Ca<sub>4</sub>InSnP<sub>2</sub> [Amm2, orthorhombic] by r²SCAN+rVV10 -> ρλ figure of merit along the worst transport axis 471 ×10⁻¹⁶ Ω m²
NiPt<sub>3</sub>Cu<sub>2</sub> [P4/mmm, tetragonal] by r²SCAN -> ρλ figure of merit along the worst transport axis 20.3 ×10⁻¹⁶ Ω m²
YAuAl<sub>4</sub>Si<sub>2</sub> [R-3m, rhombohedral] by r²SCAN -> ρλ figure of merit along the worst transport axis 93.0 ×10⁻¹⁶ Ω m²
YBi<sub>4</sub>S<sub>7</sub> [Cm, monoclinic] by r²SCAN+rVV10 -> ρλ figure of merit along the worst transport axis 832 ×10⁻¹⁶ Ω m²